{"formula": "Ru (elemental ruthenium)", "sg": "P6_3/mmc, No. 194", "case": "V_Ru–V_Ru divacancy", "xc": "r2SCAN", "remark": "this method missed its lab check on diffusion in compounds, but not in pure metals", "defect formation energy, ΔEf [eV]": 5.46}